InGaAlN3 (space group P3m1), biaxially strained by +1.5% in the (0001) plane, cell otherwise fixed; PBEsol; E(ε) − E(0): 6.417 meV per atom; mean in-plane stress σ_∥ (positive = tensile): 5.555 GPa
Ga2PAs (space group Cmm2), under uniaxial strain of -1% in the [100] direction; GFN1-xTB (tight binding); E(ε) − E(0): 0.673 meV per atom; stress along the uniaxial loading direction (positive for tension): -0.942 GPa
Pb3Sn3S5Se (space group Cm), biaxially strained by -4.5% in the (001) plane, cell otherwise fixed; LDA (remark: doubtful: the cells may differ in a second way, such as a distortion that only some of them made, so their differences needn't come from the stated change); E(ε) − E(0): 53.71 meV per atom
calcite-type vanadium borate, +1.2% isotropic strain within the (0001) plane; PET-OMat-S (machine-learned potential); E(ε) − E(0): 3.291 meV per atom; mean in-plane stress σ_∥ (positive = tensile): 4.689 GPa
WMoO6 (space group Pc), [001]–[010] shear strain: +1.2%; r2SCAN; E(ε) − E(0): 0.233 meV per atom; shearing stress (τ): 0.459 GPa
Ge3Si7 (space group R3m), biaxially strained by +1.6% in the (010) plane, cell otherwise fixed; Tersoff (force field); E(ε) − E(0): 7.140 meV per atom; mean in-plane stress σ_∥ (positive = tensile): 3.312 GPa
MgCo6Ge6 (space group P6/mmm), biaxially strained by +1% in the (10-10) plane, cell otherwise fixed; SevenNet-0 (machine-learned potential); E(ε) − E(0): 3.054 meV per atom; mean in-plane stress σ_∥ (positive = tensile): 3.591 GPa
HfSiC2 (space group P63mc), +1.5% isotropic strain within the (10-10) plane; SevenNet-0 (machine-learned potential); E(ε) − E(0): 5.163 meV per atom; mean in-plane stress σ_∥ (positive = tensile): 4.292 GPa